First-principles data

Within r2SCAN meta-GGA, Sn substituting for Hf (Sn_{Hf}) in Ca₃Hf₂TaN₆ (C2/m) (1/6 substitution) is found to have a density of states within about 0.4 eV of the Fermi level of 0.165 states/eV per atom.
In₈P₇As (Pmmm) was studied in HSE06 hybrid DFT, where its density of states within about 0.4 eV of the Fermi level equals 0.370 states/eV per atom.
Within DFT (PBEsol), Sn substituting for In (Sn_{In}) (site 1 of 4) in Mg₂In₉Ga (P4/mmm) (Sn doping level: 5.56%) is found to have a density of states within about 0.4 eV of the Fermi level of 0.430 states/eV per atom.
In substituting for Zr (In_{Zr}) in ZrSi₂ (C2/c) (1/10 substitution) was studied in r2SCAN meta-GGA, where its density of states within about 0.4 eV of the Fermi level equals 0.278 states/eV per atom.
Within DFT (PBEsol), Mg4Zn3 (P63/m) is found to have a density of states within about 0.4 eV of the Fermi level of 0.315 states/eV per atom.
Li substituting for Zn (Li_{Zn}) (site 5 of 7) in MgHfZn₁₁ (P-1) (1/22 substitution) was studied in HSE06 hybrid DFT, where its density of states within about 0.4 eV of the Fermi level equals 0.213 states/eV per atom.
Os₂O₂BrCl₃ (C2) was studied in DFT-LDA (remark: doubtful), where its density of states within about 0.4 eV of the Fermi level equals 0.248 states/eV per atom.
A neutral V vacancy in VNiP (P-62m) (27-atom cell) was studied in HISS, where its density of states within about 0.4 eV of the Fermi level equals 0.350 states/eV per atom.
Within HSE06 hybrid DFT, neutral antisite Al on the Ga sublattice (Al_{Ga}) in InGa₂AlAs₄ (C2/m) (cell size N_atoms = 32) is found to have a density of states within about 0.4 eV of the Fermi level of 0.289 states/eV per atom.
Within HSE06 hybrid DFT, Ca substituting for Rh (Ca_{Rh}) in Ti₂Rh (I4/mmm) (Ca doping level: 11.1%) is found to have a density of states within about 0.4 eV of the Fermi level of 0.466 states/eV per atom.
Within r2SCAN+D3(BJ)-ATM, Sb substituting for Ge (4-fold site) in Ti2IrGe2 (C2/m) (1 in 12) is found to have a density of states within about 0.4 eV of the Fermi level of 0.585 states/eV per atom.
Within rev-vdW-DF2, Pt₂CuGa (I4/mmm) is found to have a density of states within about 0.4 eV of the Fermi level of 0.263 states/eV per atom.
Hf₂TaTe₆ (C2/m) was studied in rVV10, where its density of states within about 0.4 eV of the Fermi level equals 0.476 states/eV per atom.
Within mBEEF, La2Ag2O5 (C2/m) is found to have a density of states within about 0.4 eV of the Fermi level of 0.211 states/eV per atom.
Sc substituting for Ca (Sc_{Ca}) in Ca₃AuSn₃Ge₂ (P31m) (1/9 substitution) was studied in HISS, where its density of states within about 0.4 eV of the Fermi level equals 0.308 states/eV per atom.
Within r2SCAN+D4, Ga₂AlN₂As (Imm2) is found to have a density of states within about 0.4 eV of the Fermi level of 0.077 states/eV per atom.
Within DFT (PBEsol), vanadium substituting for Nb in TaNb₂W₄Mo (Pmmm) (1/8 substitution) is found to have a density of states within about 0.4 eV of the Fermi level of 0.533 states/eV per atom.
Within DFT-LDA, Fe substituting for Si (Fe_{Si}) in Hf₅Si₃ (P6₃/mcm) (Fe doping level: 5.56%) is found to have a density of states within about 0.4 eV of the Fermi level of 0.594 states/eV per atom, a net spin moment of the cell of 0.069 μB and a largest spin moment on one atom of 0.058 μB.
Si substituting for Ge (Si_{Ge}) in Mg₂Cu₃Ge (R-3m) (1/4 substitution) was studied in r2SCAN meta-GGA, where its density of states within about 0.4 eV of the Fermi level equals 0.245 states/eV per atom.
Within LAK, Pt₂NiAl₃ (R3m) is found to have a density of states within about 0.4 eV of the Fermi level of 0.470 states/eV per atom.
Ta₂WTeS₅ (Cm) was studied in r2SCAN+D3(BJ), where its density of states within about 0.4 eV of the Fermi level equals 0.244 states/eV per atom.
Within HSE06 hybrid DFT, La₈Bi₄SbTe₃ (R-3m) is found to have a density of states within about 0.4 eV of the Fermi level of 0.328 states/eV per atom.
Neutral antisite Bi on the Zn sublattice (Bi_{Zn}) in Ti₆ZnBi (Pm-3) (cell size N_atoms = 32) was studied in DFT (PBEsol), where its density of states within about 0.4 eV of the Fermi level equals 1.401 states/eV per atom.
Within rev-vdW-DF2, neutral antisite Pt on the Se sublattice (Pt_{Se}) (site 3 of 6) in TiPt₄S₄Se₆ (P3m1) (cell size N_atoms = 45) is found to have a density of states within about 0.4 eV of the Fermi level of 0.267 states/eV per atom.